First-principles data

| Crystal | Case | Theory | Remark | Result |
|---|---|---|---|---|
| amorphous Ga-Zn-O with Ga:Zn = 2:1 | Ga atom (bonded to 5 O at 1.86 to 2.09 Å), defect-free, quenched sample 6 | r²SCAN | such values missed their lab check; a learned potential made the glass | quadrupole coupling C_Q of ⁷¹Ga 21.7 MHz; field-gradient asymmetry η 0.30 |
| amorphous Ga-Zn-O with Ga:Zn = 5:1 | Ga atom (bonded to 5 O; to 6 O without the defect; 3.31 Å from the defect) at an O vacancy with one H 2.1 Å away (charge -1; as H on metal; the missing O was bonded to 3 Ga; the metals nearest to the vacant site are Ga at 1.5 Å, Ga at 1.6 Å, Ga at 2.1 Å, Ga at 3.2 Å and Zn at 3.3 Å) | HSE06 on r2SCAN geometries | such values missed their lab check; a learned potential made the glass; metals trap two of the electrons | quadrupole coupling C_Q of ⁷¹Ga 27.0 MHz |
| amorphous In-Ga-O with In:Ga = 1:5 | Ga atom (bonded to 5 O; to 4 O without the defect; 2.69 Å from the defect) at interstitial H (charge -1; as a hydroxyl; nearest metals Ga at 2.3 Å, Ga at 2.5 Å, Ga at 2.6 Å, Ga at 2.7 Å and Ga at 2.7 Å) | LAK on r2SCAN geometries | such values missed their lab check; a learned potential made the glass; metals trap two of the electrons, and in HSE06 such forms are almost never as stable as charge +1; includes a lasting rearrangement of the glass | quadrupole coupling C_Q of ⁷¹Ga -23.7 MHz |
| amorphous In-Ga oxide (In:Ga = 1:2) | Ga atom (bonded to 4 O at 1.77 to 1.92 Å), defect-free, quenched sample 8 | r²SCAN | such values missed their lab check; a learned potential made the glass | quadrupole coupling C_Q of ⁷¹Ga 22.5 MHz; field-gradient asymmetry η 0.71 |
| amorphous In-Ga-Zn-O (In:Ga:Zn = 1:4:1) | Ga atom (bonded to 5 O at 1.84 to 2.03 Å), defect-free, quenched sample 4 | r²SCAN | such values missed their lab check; a learned potential made the glass | quadrupole coupling C_Q of ⁷¹Ga -8.2 MHz; field-gradient asymmetry η 0.24 |
| Ga₂O₃ in the amorphous phase | Ga atom (neighbours O at 1.91, 1.91, 1.92 and 1.99 Å; H at 1.64 Å; nearest metal Ga at 2.75 Å; 1.64 Å from the defect) at an O vacancy with one H 2.6 Å away (charge -1; as H on metal; the missing O was bonded to 4 Ga; the metals nearest to the vacant site are Ga at 1.5 Å, Ga at 1.8 Å, Ga at 2.3 Å, Ga at 2.3 Å and Ga at 3.3 Å) | HSE06 on r2SCAN geometries | such values missed their lab check; a learned potential made the glass; metals trap two of the electrons | quadrupole coupling C_Q of ⁷¹Ga 11.8 MHz; field-gradient asymmetry η 0.49 |
| amorphous In-Ga-Zn-O (In:Ga:Zn = 1:2:1) | Ga atom (bonded to 4 O; 3.97 Å from the defect) at interstitial H (charge -1; as H on metal; nearest metals Ga at 1.7 Å, In at 2.1 Å, Zn at 3.5 Å, Ga at 3.6 Å and Ga at 3.8 Å) | HSE06 on r2SCAN geometries | such values missed their lab check; a learned potential made the glass; usually not the lowest form at this charge; includes a lasting rearrangement of the glass | quadrupole coupling C_Q of ⁷¹Ga -11.7 MHz |
| amorphous InGaZnO₄ cooled from the melt at 3 K/ps | Ga atom (bonded to 4 O; 3.88 Å from the defect) at an O vacancy with one H 2.3 Å away (charge -1; as H on metal; the missing O was bonded to 2 In and 1 Ga; the metals nearest to the vacant site are Ga at 1.4 Å, In at 1.8 Å, In at 2.2 Å, Ga at 3.3 Å and Zn at 3.5 Å) | r²SCAN | such values missed their lab check; a learned potential made the glass; metals trap two of the electrons, and in HSE06 such forms are almost never as stable as charge +1 | quadrupole coupling C_Q of ⁷¹Ga -13.6 MHz; field-gradient asymmetry η 0.72 |